According to RPBE, the rearranged defect that replaces one Si with C in PdSi (Pnma) (remark: not checked against measurements) has a formation energy relative to that of interstitial C next to a vacancy of Si of -0.75 eV.